Simulation summary

pristine Ir(111), surface Ir atom (bonded to 9 Ir, and to S of the adsorbate; 0.1 Å above the adsorbate-free surface's top heavy atom; one of 3 alike) beside reacted COS (split into CO (on Ir) and S (on Ir)), coverage 0.98 per nm² / PBEsol ΔSCF on r²SCAN+rVV10 geometries (remark: its lab check passed, but had no case like this; other products may be lower) / Fermi-referenced Ir 4f7/2 XPS binding energy calibrated to a single measured peak 60.53 eV / Ir 4f7/2 core-level shift with respect to the substrate line -0.27 eV